First-principles data

HISS predicts that Zn_{Sn} in rutile SnO2 (net spin 1 μB at charge -1 and 0 μB at charge -2) (remark: such values missed their lab check) has a structural relaxation energy of the q = -1 state from the atomic positions of the q = -2 state of 1.38 eV, a Huang–Rhys factor S for relaxation in charge state -1 from the geometry of charge state -2 of 44, an effective harmonic phonon energy of the q = -1 potential energy curve in the -1/-2 configuration coordinate diagram of 27 meV, a structural relaxation energy of the q = -2 state from the atomic positions of the q = -1 state of 1.44 eV, a Huang–Rhys factor S for relaxation in charge state -2 from the geometry of charge state -1 of 41 and an effective harmonic phonon energy of the q = -2 potential energy curve in the -1/-2 configuration coordinate diagram of 31 meV. DD-r²SCAN predicts that the (Ti_{Hf}–Vac_{O}) defect complex in m-HfO2 (on the O site with 3 Hf neighbours at a mean 2.08 Å, net spin 1 μB at charge +1 and 2 μB at charge 0) (remark: such values missed their lab check) has a structural relaxation energy of the q = +1 state from the atomic positions of the q = 0 state of 1.10 eV, a Huang–Rhys factor S for relaxation in charge state +1 from the geometry of charge state 0 of 30, an effective harmonic phonon energy of the q = +1 potential energy curve in the +1/0 configuration coordinate diagram of 30 meV, a structural relaxation energy of the q = 0 state from the atomic positions of the q = +1 state of 1.10 eV, a Huang–Rhys factor S for relaxation in charge state 0 from the geometry of charge state +1 of 30 and an effective harmonic phonon energy of the q = 0 potential energy curve in the +1/0 configuration coordinate diagram of 30 meV. HSE06 gives S on Zn's site in zinc-blende ZnS (F-43m) (net spin 0 μB at charge +2 and 1 μB at charge +1) (remark: the spin is unsure; a lower electronic state was found; such values missed their lab check) a structural relaxation energy of the q = +2 state from the atomic positions of the q = +1 state of 0.54 eV, a Huang–Rhys factor S for relaxation in charge state +2 from the geometry of charge state +1 of 22, an effective harmonic phonon energy of the q = +2 potential energy curve in the +2/+1 configuration coordinate diagram of 23 meV, a structural relaxation energy of the q = +1 state from the atomic positions of the q = +2 state of 1.23 eV, a Huang–Rhys factor S for relaxation in charge state +1 from the geometry of charge state +2 of 65 and an effective harmonic phonon energy of the q = +1 potential energy curve in the +2/+1 configuration coordinate diagram of 18 meV. HSE06 predicts that Zn on Ga's site in β-Ga2O3 (C2/m) (on the Ga site with 4 O neighbours at a mean 1.84 Å, net spin 2 μB at charge +1 and 1 μB at charge 0, in a metastable form at charge 0) (remark: from an extrapolated curve; such values missed their lab check) has a structural relaxation energy of the q = +1 state from the atomic positions of the q = 0 state of 1.01 eV and a Huang–Rhys factor S for relaxation in charge state +1 from the geometry of charge state 0 of 25. DD-r²SCAN gives Ge_{Si} in sinoite (Si2N2O) (net spin 1 μB at charge -1 and 0 μB at charge -2) (remark: one charge is never the lowest (negative U); it has rearranged away from the named sites; the same atoms are lower as another defect; such values missed their lab check) a structural relaxation energy of the q = -1 state from the atomic positions of the q = -2 state of 2.32 eV and a structural relaxation energy of the q = -2 state from the atomic positions of the q = -1 state of 2.21 eV. DD-r²SCAN predicts that Sn_{Y} in C-type Y2O3 (on the Y site with 6 O neighbours at a mean 2.28 Å, net spin 1 μB at charge 0 and 0 μB at charge -1) (remark: one charge is never the lowest (negative U); such values missed their lab check) has a structural relaxation energy of the q = 0 state from the atomic positions of the q = -1 state of 1.49 eV, a Huang–Rhys factor S for relaxation in charge state 0 from the geometry of charge state -1 of 36, an effective harmonic phonon energy of the q = 0 potential energy curve in the 0/-1 configuration coordinate diagram of 38 meV, a structural relaxation energy of the q = -1 state from the atomic positions of the q = 0 state of 1.46 eV, a Huang–Rhys factor S for relaxation in charge state -1 from the geometry of charge state 0 of 37 and an effective harmonic phonon energy of the q = -1 potential energy curve in the 0/-1 configuration coordinate diagram of 35 meV. r2SCAN predicts that Te_{O} in bixbyite In2O3 (net spin 1 μB at charge +1 and 0 μB at charge 0) (remark: one charge is never the lowest (negative U); such values missed their lab check) has a structural relaxation energy of the q = +1 state from the atomic positions of the q = 0 state of 0.85 eV, a Huang–Rhys factor S for relaxation in charge state +1 from the geometry of charge state 0 of 52, an effective harmonic phonon energy of the q = +1 potential energy curve in the +1/0 configuration coordinate diagram of 13 meV and an effective harmonic phonon energy of the q = 0 potential energy curve in the +1/0 configuration coordinate diagram of 13 meV. DD-r²SCAN predicts that the (Te_{Si}–Te_{Si}) defect complex in Si (net spin 0 μB at charge +2 and 1 μB at charge +1) (remark: it has rearranged away from the named sites; such values missed their lab check) has a structural relaxation energy of the q = +2 state from the atomic positions of the q = +1 state of 0.04 eV, a Huang–Rhys factor S for relaxation in charge state +2 from the geometry of charge state +1 of 2.4, an effective harmonic phonon energy of the q = +2 potential energy curve in the +2/+1 configuration coordinate diagram of 16 meV, a structural relaxation energy of the q = +1 state from the atomic positions of the q = +2 state of 0.03 eV, a Huang–Rhys factor S for relaxation in charge state +1 from the geometry of charge state +2 of 2.2 and an effective harmonic phonon energy of the q = +1 potential energy curve in the +2/+1 configuration coordinate diagram of 16 meV. DD-r²SCAN gives As_{In} in InP (net spin 0 μB at charge +2 and 1 μB at charge +1) (remark: such values missed their lab check) a structural relaxation energy of the q = +2 state from the atomic positions of the q = +1 state of 0.26 eV, a Huang–Rhys factor S for relaxation in charge state +2 from the geometry of charge state +1 of 10, an effective harmonic phonon energy of the q = +2 potential energy curve in the +2/+1 configuration coordinate diagram of 25 meV, a structural relaxation energy of the q = +1 state from the atomic positions of the q = +2 state of 0.28 eV, a Huang–Rhys factor S for relaxation in charge state +1 from the geometry of charge state +2 of 11 and an effective harmonic phonon energy of the q = +1 potential energy curve in the +2/+1 configuration coordinate diagram of 24 meV. HISS predicts that Re on Ga's site in zinc-blende GaP (F-43m) (net spin 0 μB at charge 0 and 1 μB at charge -1) (remark: such values missed their lab check) has a structural relaxation energy of the q = 0 state from the atomic positions of the q = -1 state of 0.18 eV, a Huang–Rhys factor S for relaxation in charge state 0 from the geometry of charge state -1 of 9.4, an effective harmonic phonon energy of the q = 0 potential energy curve in the 0/-1 configuration coordinate diagram of 18 meV, a structural relaxation energy of the q = -1 state from the atomic positions of the q = 0 state of 0.17 eV, a Huang–Rhys factor S for relaxation in charge state -1 from the geometry of charge state 0 of 9.2 and an effective harmonic phonon energy of the q = -1 potential energy curve in the 0/-1 configuration coordinate diagram of 17 meV. r2SCAN predicts that the (N_{C}–Vac_{C}) defect complex in 4H-SiC (P6_3mc) (on the hexagonal site of C and the quasi-cubic site of C, net spin 0 μB at charge +1 and 1 μB at charge 0, in a metastable form at charge +1) (remark: such values missed their lab check) has a structural relaxation energy of the q = +1 state from the atomic positions of the q = 0 state of 0.51 eV, a Huang–Rhys factor S for relaxation in charge state +1 from the geometry of charge state 0 of 12, an effective harmonic phonon energy of the q = +1 potential energy curve in the +1/0 configuration coordinate diagram of 37 meV, a structural relaxation energy of the q = 0 state from the atomic positions of the q = +1 state of 0.57 eV, a Huang–Rhys factor S for relaxation in charge state 0 from the geometry of charge state +1 of 12 and an effective harmonic phonon energy of the q = 0 potential energy curve in the +1/0 configuration coordinate diagram of 41 meV. HISS gives the (Zn_{Ga}–Vac_{As}) defect complex in GaAs (net spin 0 μB at charge 0 and 1 μB at charge -1, in a metastable form at charge 0) (remark: one charge is never the lowest (negative U); such values missed their lab check) a structural relaxation energy of the q = 0 state from the atomic positions of the q = -1 state of 0.44 eV, a Huang–Rhys factor S for relaxation in charge state 0 from the geometry of charge state -1 of 33, an effective harmonic phonon energy of the q = 0 potential energy curve in the 0/-1 configuration coordinate diagram of 13 meV, a structural relaxation energy of the q = -1 state from the atomic positions of the q = 0 state of 0.50 eV, a Huang–Rhys factor S for relaxation in charge state -1 from the geometry of charge state 0 of 36 and an effective harmonic phonon energy of the q = -1 potential energy curve in the 0/-1 configuration coordinate diagram of 14 meV. HSE06 gives Cl_{S} in 2H-WS2 (P6_3/mmc) (net spin 0 μB at charge +1 and 1 μB at charge 0) (remark: such values missed their lab check) a structural relaxation energy of the q = +1 state from the atomic positions of the q = 0 state of 0.42 eV, a Huang–Rhys factor S for relaxation in charge state +1 from the geometry of charge state 0 of 14, an effective harmonic phonon energy of the q = +1 potential energy curve in the +1/0 configuration coordinate diagram of 29 meV, an effective harmonic phonon energy of the q = 0 potential energy curve in the +1/0 configuration coordinate diagram of 17 meV and an emission bandwidth at 0 K for hole capture by a center of charge 0 of 0.22 eV. DD-r²SCAN predicts that the (C_{O}–F_{O}) defect complex in alpha-quartz SiO2 (net spin 0 μB at charge +3 and 1 μB at charge +2) (remark: one charge is never the lowest (negative U); the pair isn't bound at some charges; an unsure charge correction; such values missed their lab check) has a structural relaxation energy of the q = +3 state from the atomic positions of the q = +2 state of 1.72 eV, a Huang–Rhys factor S for relaxation in charge state +3 from the geometry of charge state +2 of 28, an effective harmonic phonon energy of the q = +3 potential energy curve in the +3/+2 configuration coordinate diagram of 55 meV, a structural relaxation energy of the q = +2 state from the atomic positions of the q = +3 state of 1.71 eV, a Huang–Rhys factor S for relaxation in charge state +2 from the geometry of charge state +3 of 28 and an effective harmonic phonon energy of the q = +2 potential energy curve in the +3/+2 configuration coordinate diagram of 55 meV. HISS gives Cu on Al's site in alpha-Al2O3 (R-3c) (net spin 1 μB at charge +1 and 2 μB at charge 0) (remark: such values missed their lab check) a structural relaxation energy of the q = +1 state from the atomic positions of the q = 0 state of 0.92 eV, a Huang–Rhys factor S for relaxation in charge state +1 from the geometry of charge state 0 of 12, an effective harmonic phonon energy of the q = +1 potential energy curve in the +1/0 configuration coordinate diagram of 62 meV, a structural relaxation energy of the q = 0 state from the atomic positions of the q = +1 state of 1.08 eV, a Huang–Rhys factor S for relaxation in charge state 0 from the geometry of charge state +1 of 14 and an effective harmonic phonon energy of the q = 0 potential energy curve in the +1/0 configuration coordinate diagram of 67 meV. DD-r²SCAN gives Ga on Zn's site next to a vacancy of In in InGaZnO4 (P2/m) (with its cations ordered, on the In site with 6 O neighbours at a mean 2.19 Å, net spin 1 μB at charge +1 and 2 μB at charge 0, in a metastable form at charge +1) (remark: may be a broken-symmetry spin state; one charge is never the lowest (negative U); the same atoms are lower as another defect; such values missed their lab check) a structural relaxation energy of the q = +1 state from the atomic positions of the q = 0 state of 1.32 eV, a Huang–Rhys factor S for relaxation in charge state +1 from the geometry of charge state 0 of 43, an effective harmonic phonon energy of the q = +1 potential energy curve in the +1/0 configuration coordinate diagram of 27 meV, a structural relaxation energy of the q = 0 state from the atomic positions of the q = +1 state of 1.44 eV, a Huang–Rhys factor S for relaxation in charge state 0 from the geometry of charge state +1 of 41 and an effective harmonic phonon energy of the q = 0 potential energy curve in the +1/0 configuration coordinate diagram of 31 meV. r2SCAN gives Ni_{Ga} in GaSb (net spin 2 μB at charge -1 and 1 μB at charge -2) (remark: one charge would lose its carrier to a band; such values missed their lab check) a structural relaxation energy of the q = -1 state from the atomic positions of the q = -2 state of 0.09 eV, a Huang–Rhys factor S for relaxation in charge state -1 from the geometry of charge state -2 of 8.6, an effective harmonic phonon energy of the q = -1 potential energy curve in the -1/-2 configuration coordinate diagram of 10 meV, a structural relaxation energy of the q = -2 state from the atomic positions of the q = -1 state of 0.09 eV, a Huang–Rhys factor S for relaxation in charge state -2 from the geometry of charge state -1 of 8.7 and an effective harmonic phonon energy of the q = -2 potential energy curve in the -1/-2 configuration coordinate diagram of 10 meV. DD-r²SCAN predicts that a vanadium-for-Hf substitution in tetragonal HfSiO4 (I4_1/amd) (net spin 2 μB at charge -1 and 3 μB at charge -2) (remark: such values missed their lab check) has a structural relaxation energy of the q = -1 state from the atomic positions of the q = -2 state of 1.22 eV, a Huang–Rhys factor S for relaxation in charge state -1 from the geometry of charge state -2 of 26, an effective harmonic phonon energy of the q = -1 potential energy curve in the -1/-2 configuration coordinate diagram of 40 meV, a structural relaxation energy of the q = -2 state from the atomic positions of the q = -1 state of 1.38 eV, a Huang–Rhys factor S for relaxation in charge state -2 from the geometry of charge state -1 of 32 and an effective harmonic phonon energy of the q = -2 potential energy curve in the -1/-2 configuration coordinate diagram of 37 meV. r2SCAN gives Os_{Al} in AlN (net spin 2 μB at charge +3 and 1 μB at charge +2) (remark: such values missed their lab check) a structural relaxation energy of the q = +3 state from the atomic positions of the q = +2 state of 0.62 eV, a Huang–Rhys factor S for relaxation in charge state +3 from the geometry of charge state +2 of 14, an effective harmonic phonon energy of the q = +3 potential energy curve in the +3/+2 configuration coordinate diagram of 34 meV, a structural relaxation energy of the q = +2 state from the atomic positions of the q = +3 state of 0.64 eV, a Huang–Rhys factor S for relaxation in charge state +2 from the geometry of charge state +3 of 14 and an effective harmonic phonon energy of the q = +2 potential energy curve in the +3/+2 configuration coordinate diagram of 35 meV. r2SCAN predicts that Vac_{As} in AlAs (net spin 1 μB at charge +2 and 0 μB at charge +1) (remark: one charge is never the lowest (negative U); from an extrapolated curve; such values missed their lab check) has a structural relaxation energy of the q = +2 state from the atomic positions of the q = +1 state of 0.62 eV and a Huang–Rhys factor S for relaxation in charge state +2 from the geometry of charge state +1 of 36. r2SCAN gives B on Si's site next to Si on N's site in beta-Si3N4 (P63/m) (on the N site with 3 Si neighbours at a mean 1.73 Å, net spin 0 μB at charge 0 and 1 μB at charge -1) (remark: the same atoms are lower as another defect; one charge is never the lowest (negative U); such values missed their lab check) a structural relaxation energy of the q = 0 state from the atomic positions of the q = -1 state of 1.05 eV, a Huang–Rhys factor S for relaxation in charge state 0 from the geometry of charge state -1 of 20, an effective harmonic phonon energy of the q = 0 potential energy curve in the 0/-1 configuration coordinate diagram of 46 meV, a structural relaxation energy of the q = -1 state from the atomic positions of the q = 0 state of 1.45 eV, a Huang–Rhys factor S for relaxation in charge state -1 from the geometry of charge state 0 of 37 and an effective harmonic phonon energy of the q = -1 potential energy curve in the 0/-1 configuration coordinate diagram of 35 meV. DD-r²SCAN predicts that the (Sc_{Hf}–Vac_{O}) defect complex in HfZrO4 (Pc) (on the O site with 2 Hf + 1 Zr neighbours at a mean 2.11 Å, net spin 1 μB at charge +2 and 0 μB at charge +1) (remark: from an extrapolated curve; such values missed their lab check) has a structural relaxation energy of the q = +2 state from the atomic positions of the q = +1 state of 1.24 eV and a Huang–Rhys factor S for relaxation in charge state +2 from the geometry of charge state +1 of 33. r2SCAN gives Y on C's site in C (Fd-3m) (net spin 1 μB at charge 0 and 0 μB at charge -1) (remark: such values missed their lab check) a structural relaxation energy of the q = 0 state from the atomic positions of the q = -1 state of 0.41 eV, a Huang–Rhys factor S for relaxation in charge state 0 from the geometry of charge state -1 of 15, an effective harmonic phonon energy of the q = 0 potential energy curve in the 0/-1 configuration coordinate diagram of 27 meV, a structural relaxation energy of the q = -1 state from the atomic positions of the q = 0 state of 0.39 eV, a Huang–Rhys factor S for relaxation in charge state -1 from the geometry of charge state 0 of 21 and an effective harmonic phonon energy of the q = -1 potential energy curve in the 0/-1 configuration coordinate diagram of 18 meV. HISS predicts that As_{O} in monoclinic ZrO2 (on the O site with 4 Zr neighbours at a mean 2.21 Å, net spin 0 μB at charge +5 and 1 μB at charge +4, in a metastable form at charge +5) (remark: it has rearranged away from the named sites; one charge is never the lowest (negative U); an unsure charge correction; such values missed their lab check) has a structural relaxation energy of the q = +5 state from the atomic positions of the q = +4 state of 1.87 eV and a structural relaxation energy of the q = +4 state from the atomic positions of the q = +5 state of 2.98 eV. DD-r²SCAN predicts that P_{Si} in zircon (ZrSiO4) (net spin 0 μB at charge +1 and 1 μB at charge 0) (remark: one charge is never the lowest (negative U); such values missed their lab check) has a structural relaxation energy of the q = +1 state from the atomic positions of the q = 0 state of 0.94 eV, a Huang–Rhys factor S for relaxation in charge state +1 from the geometry of charge state 0 of 15, an effective harmonic phonon energy of the q = +1 potential energy curve in the +1/0 configuration coordinate diagram of 55 meV, an effective harmonic phonon energy of the q = 0 potential energy curve in the +1/0 configuration coordinate diagram of 53 meV and an emission bandwidth at 0 K for hole capture by a center of charge 0 of 0.59 eV. r2SCAN predicts that the (Cd_{Ga}–Cd_{Ga}) defect complex in GaN (net spin 2 μB at charge 0 and 1 μB at charge -1) (remark: such values missed their lab check) has a structural relaxation energy of the q = 0 state from the atomic positions of the q = -1 state of 0.17 eV, a Huang–Rhys factor S for relaxation in charge state 0 from the geometry of charge state -1 of 2.4, an effective harmonic phonon energy of the q = 0 potential energy curve in the 0/-1 configuration coordinate diagram of 29 meV, a structural relaxation energy of the q = -1 state from the atomic positions of the q = 0 state of 0.17 eV, a Huang–Rhys factor S for relaxation in charge state -1 from the geometry of charge state 0 of 2.5 and an effective harmonic phonon energy of the q = -1 potential energy curve in the 0/-1 configuration coordinate diagram of 31 meV. r2SCAN predicts that Cu_{Si} in zinc-blende SiGe (F-43m) (an ordered alloy, net spin 1 μB at charge 0 and 0 μB at charge -1) (remark: the spin is unsure; such values missed their lab check) has a structural relaxation energy of the q = 0 state from the atomic positions of the q = -1 state of 0.03 eV, a Huang–Rhys factor S for relaxation in charge state 0 from the geometry of charge state -1 of 3.7, an effective harmonic phonon energy of the q = 0 potential energy curve in the 0/-1 configuration coordinate diagram of 9 meV, a structural relaxation energy of the q = -1 state from the atomic positions of the q = 0 state of 0.04 eV, a Huang–Rhys factor S for relaxation in charge state -1 from the geometry of charge state 0 of 3.2 and an effective harmonic phonon energy of the q = -1 potential energy curve in the 0/-1 configuration coordinate diagram of 12 meV. r2SCAN predicts that C on O's site in MgO (Fm-3m) (net spin 2 μB at charge +2 and 3 μB at charge +1) (remark: one charge is never the lowest (negative U); from an extrapolated curve; such values missed their lab check) has a structural relaxation energy of the q = +2 state from the atomic positions of the q = +1 state of 2.15 eV and a structural relaxation energy of the q = +1 state from the atomic positions of the q = +2 state of 5.94 eV. HISS predicts that Bi_{Ti} in anatase TiO2 (net spin 0 μB at charge +1 and 1 μB at charge 0) (remark: one charge is never the lowest (negative U); such values missed their lab check) has a structural relaxation energy of the q = +1 state from the atomic positions of the q = 0 state of 1.18 eV, a Huang–Rhys factor S for relaxation in charge state +1 from the geometry of charge state 0 of 17, an effective harmonic phonon energy of the q = +1 potential energy curve in the +1/0 configuration coordinate diagram of 63 meV, a structural relaxation energy of the q = 0 state from the atomic positions of the q = +1 state of 1.10 eV, a Huang–Rhys factor S for relaxation in charge state 0 from the geometry of charge state +1 of 17 and an effective harmonic phonon energy of the q = 0 potential energy curve in the +1/0 configuration coordinate diagram of 57 meV. HISS gives the (As_{Ge}–Vac_{Ge}) defect complex in Ge (net spin 1 μB at charge 0 and 0 μB at charge -1) (remark: the spin is unsure; a lower electronic state was found; such values missed their lab check) a structural relaxation energy of the q = 0 state from the atomic positions of the q = -1 state of 0.20 eV, a Huang–Rhys factor S for relaxation in charge state 0 from the geometry of charge state -1 of 16, an effective harmonic phonon energy of the q = 0 potential energy curve in the 0/-1 configuration coordinate diagram of 12 meV, a structural relaxation energy of the q = -1 state from the atomic positions of the q = 0 state of 0.23 eV, a Huang–Rhys factor S for relaxation in charge state -1 from the geometry of charge state 0 of 16 and an effective harmonic phonon energy of the q = -1 potential energy curve in the 0/-1 configuration coordinate diagram of 14 meV. r2SCAN predicts that N on O's site in rhombohedral LaAlO3 (R-3c) (net spin 2 μB at charge +1 and 1 μB at charge 0) (remark: one charge is never the lowest (negative U); the spin is unsure; such values missed their lab check) has a structural relaxation energy of the q = +1 state from the atomic positions of the q = 0 state of 0.75 eV, a Huang–Rhys factor S for relaxation in charge state +1 from the geometry of charge state 0 of 20, an effective harmonic phonon energy of the q = +1 potential energy curve in the +1/0 configuration coordinate diagram of 27 meV, a structural relaxation energy of the q = 0 state from the atomic positions of the q = +1 state of 0.90 eV, a Huang–Rhys factor S for relaxation in charge state 0 from the geometry of charge state +1 of 23 and an effective harmonic phonon energy of the q = 0 potential energy curve in the +1/0 configuration coordinate diagram of 30 meV. DD-r²SCAN predicts that P_{O} in ZnO (net spin 0 μB at charge +3 and 1 μB at charge +2, in a metastable form at charge +3) (remark: the same atoms are lower as another defect; a lower electronic state was found; it has rearranged away from the named sites; one charge is never the lowest (negative U); from an extrapolated curve; such values missed their lab check) has a structural relaxation energy of the q = +2 state from the atomic positions of the q = +3 state of 1.79 eV.